DFT results

Q: What does r²SCAN give for a neutral Co interstitial in YCoGa5 (space group No. 123) (28-atom supercell)?
A: The average DOS within approximately ±0.4 eV of the Fermi level is 0.346 states/eV per atom and the DOS spin polarization near E_F is -5.57 %.

Task: estimate the LDA result for Si-site As (next to 4 Ge, 1 Mo, 1 Si and 4 W) in W2MoGe2Si4 (space group No. 44) (site fraction 1/12).
Answer: average DOS within approximately ±0.4 eV of the Fermi level 0.199 states/eV per atom

Task: estimate the LDA result for InGaSe3 (space group No. 155) (remark: doubtful: the average over energy may be far from the value at the Fermi level itself, and can even change the other way).
Answer: average DOS within approximately ±0.4 eV of the Fermi level 0.279 states/eV per atom

Task: estimate the GGA-PBEsol result for a substitutional In dopant in hcp Al (space group No. 194) (with 1.39% indium) (remark: doubtful).
Answer: average DOS within approximately ±0.4 eV of the Fermi level 0.479 states/eV per atom

Task: estimate the GGA-PBEsol result for neutral antisite Ta on the Hf sublattice in HfTaNbC3 (space group No. 107) (30-atom supercell).
Answer: average DOS within approximately ±0.4 eV of the Fermi level 0.316 states/eV per atom

Task: estimate the GGA-PBE result for Sn-site In in CdSnP2 (space group No. 160) (site fraction 1/7).
Answer: average DOS within approximately ±0.4 eV of the Fermi level 0.167 states/eV per atom

Task: estimate the r²SCAN result for CoNi3O4 (space group No. 65).
Answer: average DOS within approximately ±0.4 eV of the Fermi level 0.310 states/eV per atom, DOS spin polarization near E_F -94.01 % and highest spin magnetic moment among all atomic sites 2.587 μ_B

Q: What does SCAN give for BaCu3Ga4 (space group No. 123)?
A: The average DOS within approximately ±0.4 eV of the Fermi level is 0.422 states/eV per atom.

Q: What does SCAN give for a neutral missing Bi atom in Li5Bi (space group No. 155) (24-atom supercell)?
A: The average DOS within approximately ±0.4 eV of the Fermi level is 0.396 states/eV per atom.

Task: estimate the GGA-PBEsol result for a neutral missing Ta atom (site 1 of 2) in Ta3WN4 (space group No. 187) (32-atom supercell).
Answer: average DOS within approximately ±0.4 eV of the Fermi level 0.231 states/eV per atom

Q: What does LDA (VWN) give for ZrTiS2Se2 (space group P-3m1)?
A: The average DOS within approximately ±0.4 eV of the Fermi level is 0.221 states/eV per atom.

Task: estimate the GGA-PBEsol result for In2GaAs2Sb (space group No. 156).
Answer: average DOS within approximately ±0.4 eV of the Fermi level 0.078 states/eV per atom

Task: estimate the r²SCAN result for F-site O in Ag2F (space group No. 164) (site fraction 1/9).
Answer: average DOS within approximately ±0.4 eV of the Fermi level 0.110 states/eV per atom

Task: estimate the r²SCAN result for Au-site Ag in TiAu4 (space group No. 12) (site fraction 1/24) (remark: doubtful).
Answer: average DOS within approximately ±0.4 eV of the Fermi level 0.451 states/eV per atom

Q: What does GGA-PBEsol give for neutral antisite Cu on the Ca sublattice in CaCu5 (space group No. 191) (36-atom supercell)?
A: The average DOS within approximately ±0.4 eV of the Fermi level is 0.381 states/eV per atom.

Q: What does GGA-PBE give for a neutral Ge interstitial in GeSn7 (space group P-43m) (32-atom cell)?
A: The average DOS within approximately ±0.4 eV of the Fermi level is 0.237 states/eV per atom.

Task: estimate the r²SCAN result for a neutral missing Ge atom (site 4 of 4) in Ti9WGe6 (space group No. 38) (32-atom supercell).
Answer: average DOS within approximately ±0.4 eV of the Fermi level 0.742 states/eV per atom

Q: What does GGA-PBEsol give for a neutral missing Sc atom (site 2 of 3) in YSc5N6 (space group No. 164) (36-atom supercell) (remark: doubtful)?
A: The average DOS within approximately ±0.4 eV of the Fermi level is 0.285 states/eV per atom.

Task: estimate the revPBE result for Ru-site Co (site 3 of 5) in MoRu4 (space group No. 187) (with 12.5% cobalt).
Answer: average DOS within approximately ±0.4 eV of the Fermi level 0.974 states/eV per atom, DOS spin polarization near E_F -3.23 % and highest spin magnetic moment among all atomic sites 1.370 μ_B

Q: What does r²SCAN give for Nb-site Zr in TaNbCN (space group No. 160) (site fraction 1/7)?
A: The average DOS within approximately ±0.4 eV of the Fermi level is 0.288 states/eV per atom.

Q: What does rev-vdW-DF2 give for Mo-site vanadium in NbMoSe2Te2 (space group No. 156) (site fraction 1/4) (remark: doubtful)?
A: The average DOS within approximately ±0.4 eV of the Fermi level is 0.594 states/eV per atom.

Task: estimate the r²SCAN result for B-site C in orthorhombic OsB2 (with 6.25% carbon).
Answer: average DOS within approximately ±0.4 eV of the Fermi level 0.232 states/eV per atom

Q: What does GFN1-xTB (tight binding) give for 1T-NbS2 (with +1% equibiaxial strain applied parallel to (0001)) (remark: doubtful: it relaxed to a cell whose proportions differ from the given one's by over 8%)?
A: The average DOS within approximately ±0.4 eV of the Fermi level is 1.084 states/eV per atom.

Task: estimate the GGA-PBEsol result for YMn6Sn5Ge (space group P-6m2).
Answer: average DOS within approximately ±0.4 eV of the Fermi level 0.571 states/eV per atom, DOS spin polarization near E_F -10.26 % and highest spin magnetic moment among all atomic sites 2.222 μ_B

Q: What does GGA-PBE give for RuCoNiPt2Al5 (space group Amm2)?
A: The average DOS within approximately ±0.4 eV of the Fermi level is 0.366 states/eV per atom, the DOS spin polarization near E_F is -6.04 %, the highest spin magnetic moment among all atomic sites is 0.869 μ_B and the enthalpy of mixing ΔH_mix from the Amm2 end members RuCoNi3Al5 and RuCoPt3Al5 is -6.051 meV atom⁻¹.

Q: What does GGA-PBEsol give for MgCu2-type ZrFe2?
A: The average DOS within approximately ±0.4 eV of the Fermi level is 0.955 states/eV per atom, the DOS spin polarization near E_F is -15.22 % and the highest spin magnetic moment among all atomic sites is 1.730 μ_B.
When it is measured, the ordered moment is 1.56 μB (MgCu2 type, for Fe).

Q: What does r²SCAN give for Ni-site Cu in millerite (NiS) (with 6.67% copper)?
A: The average DOS within approximately ±0.4 eV of the Fermi level is 0.508 states/eV per atom.

Task: estimate the r²SCAN result for NiFe (space group No. 166).
Answer: average DOS within approximately ±0.4 eV of the Fermi level 0.891 states/eV per atom, DOS spin polarization near E_F -70.86 % and highest spin magnetic moment among all atomic sites 2.882 μ_B
In experiments on Fe0.5Ni0.5 (alloy, Fm-3m), the ordered moment is 2.6 μB (for Fe, neutron diffraction and magnetometry).

Q: What does GGA-PBE give for AlB2-type HfB2 (with +1.6% equibiaxial strain applied parallel to (0001))?
A: The average DOS within approximately ±0.4 eV of the Fermi level is 0.089 states/eV per atom.

Task: estimate the r²SCAN result for NbSSe (space group No. 6) (remark: doubtful).
Answer: average DOS within approximately ±0.4 eV of the Fermi level 0.586 states/eV per atom

Q: What does GFN1-xTB (tight binding) give for a neutral Si vacancy (site 2 of 3) in TaSi3C4 (space group P3m1) (32-atom cell)?
A: The average DOS within approximately ±0.4 eV of the Fermi level is 0.402 states/eV per atom.

Q: What does r²SCAN give for Ni-site Ag in NiB (space group No. 63) (site fraction 1/12)?
A: The average DOS within approximately ±0.4 eV of the Fermi level is 0.318 states/eV per atom.